HSE06 hybrid DFT predicts that the (110) surface of Ru3Pt5 [P4/mmm] (3.8 Å film) has a work function φ of 5.49 eV.
DFT (PBEsol) predicts that Ni$_{8}$Cu$_{3}$(100) surface [C2/m, #12] (t$_{film}$ = 7.5 Å) has a work function φ of 4.84 eV.